Calculated properties

Formula & Symmetry & Case & Method & Formation energy [eV] \\
\hline
In$_{3}$Ga$_{3}$P$_{2}$As$_{4}$ & P1 & V$_{As}$ (q = 0) center (site 4 of 4), 24-atom cell, from the pure elements & DFT (r2SCAN) & 2.70 \\